Na₃PbTe (space group R3̄m, no. 166) / r2SCAN+rVV10 / formation enthalpy -0.7 eV atom⁻¹
GeMn₄Se₂ (space group I4/mmm, no. 139) / r2SCAN / formation enthalpy -0.6 eV atom⁻¹